Simulation summary

LiGe2N3 (space group Cmc21, #36)
functional: r²SCAN
clamped-ion dielectric permittivity ε(∞): 4.82
lowest optical phonon frequency ω_opt(Γ): 166 cm^-1
top of the phonon spectrum at Γ with the LO–TO correction applied: 957 cm^-1
dielectric factor 1/ε∞ − 1/ε0 in the Fröhlich coupling: 0.0978